Computed values

CdCl2-type cobalt chloride (R-3m), at the r2SCAN+U+rVV10 geometry by DFT-HSE06 (remark: on the structure from r²SCAN+U+rVV10, of the electrons alone, at long wavelengths) → refractive index 1.85, Δn 0.192; vs experiment: refractive index = 1.51 (at 630 nm)
zircon-type yttrium orthovanadate by DFT-PBEsol (remark: of the electrons alone, at long wavelengths) → refractive index 2.07, Δn 0.210; vs experiment: refractive index = 2.1 (tetragonal, single crystal, average index), size of the birefringence = 0.2268 (single crystal, at 589 nm, positive uniaxial)
spinel zinc gallate (Fd-3m) by revPBE (remark: of the electrons alone, at long wavelengths) → refractive index 2.08, Δn 0.000; vs experiment: refractive index = 2.074 (spinel, single crystal, at 300 nm, ellipsometry)
potassium metavanadate (Pbcm) by r2SCAN0 (remark: of the electrons alone, at long wavelengths) → refractive index 1.70, Δn 0.0674; vs experiment: refractive index = 1.901 (at 589 nm, greatest principal value), size of the birefringence = 0.142